With r2SCAN meta-GGA, we obtain for Lu2O2S (space group P-3m1) an electrons per atom (filled shells, Lu 5d) of 1.4, a band centre from the valence band top (filled shells, Lu 5d) of -3.38 eV, an electrons per atom (filled shells, Lu 4f) of 14, a band centre from the valence band top (filled shells, Lu 4f) of -2.90 eV, an electrons per atom (filled shells, O 2p) of 4.9 and a band centre from the valence band top (filled shells, O 2p) of -3.10 eV.